Calculated properties

In₂AlN₂P in P3m1
functional: r2SCAN
density of states within about 0.4 eV of the Fermi level: 0.050 states/eV per atom

In₂Al₃N₅ in R3m
functional: PBEsol
lowest optical phonon at the zone centre (negative if imaginary): 61.09 cm⁻¹

CdZnHg₂STe₃ in Amm2, -2.4% equibiaxial strain in (001)
functional: PET-OMat-S (machine-learned potential)
lowest optical phonon at the zone centre (negative if imaginary): 17.81 cm⁻¹

Au₂CS₃ in P2₁/m
functional: r²SCAN+D3(BJ)
computed band gap: 0.22 eV